At the LDA on r²SCAN+rVV10 geometries level, a free-standing (101) film of 6 cation layers cut from tetragonal (P42/nmc) Hf0.5Zr0.5O2 (indexed on a 3.6 × 3.6 × 5.2 Å cell, Hf and Zr in alternate planes, bare, doped with 1 La for Hf and 1 F for O per 45 Å² cell, dopants in the second cation layer) (remark: the same calculation in r2SCAN+rVV10 missed its lab check; includes a move of the F to the surface; the doped film is only metastable with the dopants in the middle) shows a seg. energy w.r.t. mid-film (negative means favorable) of -0.278 eV per La. According to PBEsol on r²SCAN+rVV10 geometries, an M-phase (P21/c) ZrO2 (-111) film with 6 layers of metal ions and vacuum on both sides (2×1 cell, bare, doped with 2 La for Zr and 1 O vacancy per 89 Å² cell, dopants in the second cation layer) (remark: the same calculation in r2SCAN+rVV10 missed its lab check) has a seg. energy w.r.t. mid-film (negative means favorable) of -0.213 eV per La.